Computed values

Lu2AsTe [P63/mmc], on the lattice of Sc2AsTe
functional: DFT (r2SCAN)
single-crystal elastic constant C33: 181.5 GPa
single-crystal elastic constant C44: 99.25 GPa
Poisson's ratio (Voigt–Reuss–Hill average): 0.261
polycrystalline longitudinal sound velocity: 4.458 km s⁻¹
polycrystalline shear wave velocity: 2.534 km s⁻¹
Debye temperature from elastic constants: 295.6 K